{"compound": "C on O's site with added H near the interface of amorphous SiO2 on β-Ga2O3(-201)", "system": "3.2 Å into the β-Ga2O3 from interface 1", "method": "r²SCAN", "remark": "one site in one model; the passivant doesn't stay bonded at the defect; its depth differs with its charge; not checked against measurements", "binding energy (positive if bound) relative to interstitial H 5.2 Å into the β-Ga2O3 (Fermi level at the CBM of β-Ga2O3) [eV]": 0.77}